hexagonal Sc3Ti2B4N3 [No. 186], (10-18) face / DFT-r2SCAN / specific surface energy 2.64 J/m^2
tetragonal Ru2NbGe [No. 139], (112) face / DFT-r2SCAN / specific surface energy 1.64 J/m^2
cubic indium(I) chloride (InCl) [No. 221], (100) face / r2SCAN+rVV10 / specific surface energy 0.19 J/m^2
Sb2TeSe5 [Cmcm], (130) surface / r2SCAN+rVV10 / specific surface energy 0.18 J/m^2
hexagonal yttrium indium oxide (YInO3) [No. 185], (10-10) face / DFT-r2SCAN / specific surface energy 1.23 J/m^2
Zn4ScTe6 [C2/m], (201) surface / r2SCAN+rVV10 / specific surface energy 0.38 J/m^2
SrRuSn2 [Cmcm], (112) surface / DFT-r2SCAN / specific surface energy 0.84 J/m^2
wurtz-stannite Cu2CdSiS4, (110) face / DFT-r2SCAN / specific surface energy 0.33 J/m^2
Cs4Na2La2H3F9 [Pm-3m], (110) surface / DFT-r2SCAN / specific surface energy 0.31 J/m^2
monoclinic Sc4Se3SCl4 [No. 6], (101) face / r2SCAN+D4 / specific surface energy 0.28 J/m^2
monoclinic CaPb2S3 [No. 12], (131) face / r2SCAN+rVV10 / specific surface energy 0.43 J/m^2
NaAg2Mg2Ga3S8 [P2], (021) surface / DFT-r2SCAN / specific surface energy 0.54 J/m^2
La23TcO24(O2)12 [Pm], (021) surface / DFT-r2SCAN / specific surface energy 0.61 J/m^2
hexagonal Ta2Co3Al [No. 194], (20-23) face / DFT-r2SCAN / specific surface energy 2.74 J/m^2
monoclinic zinc titanium nitride (ZnTiN2) [No. 9], (22-1) face / r2SCAN+rVV10 (remark: may be polar) / specific surface energy 2.04 J/m^2
orthorhombic Zr2Ti19Al39 [No. 25], (100) face / DFT-r2SCAN / specific surface energy 1.90 J/m^2